Simulation summary

isolated O⁰–La⁰ atom pair, lowest electronic state found, relative to the separate atoms | scalar-relativistic CCSD(T) (remark: not checked against measurements) | pair interaction energy at an interatomic distance of 1.4 Å: -1.307 eV | pair interaction energy at an interatomic distance of 1.5 Å: -4.680 eV
an isolated pair of neutral K and Tl atoms, lowest electronic state found, relative to the separate atoms | scalar-relativistic CCSD(T) (remark: not checked against measurements) | pair interaction energy at an interatomic distance of 0.9 Å: 275.2 eV
isolated Li⁰–Sc⁰ atom pair, lowest electronic state found, relative to the separate atoms | scalar-relativistic LDA (remark: not checked against measurements) | pair interaction energy at an interatomic distance of 0.3 Å: 678.5 eV | pair interaction energy at an interatomic distance of 0.35 Å: 470.6 eV | pair interaction energy at an interatomic distance of 0.4 Å: 335.6 eV | pair interaction energy at an interatomic distance of 0.45 Å: 246.2 eV | pair interaction energy at an interatomic distance of 0.5 Å: 185.9 eV | pair interaction energy at an interatomic distance of 0.6 Å: 113.8 eV
isolated Sr⁰–Ru⁰ atom pair, lowest electronic state found, relative to the separate atoms | scalar-relativistic MP2 (remark: not checked against measurements) | pair interaction energy at an interatomic distance of 1 Å: 185.6 eV | pair interaction energy at an interatomic distance of 1.1 Å: 113.1 eV | pair interaction energy at an interatomic distance of 1.2 Å: 69.00 eV | pair interaction energy at an interatomic distance of 1.3 Å: 41.53 eV | pair interaction energy at an interatomic distance of 1.4 Å: 24.14 eV | pair interaction energy at an interatomic distance of 2 Å: -0.879 eV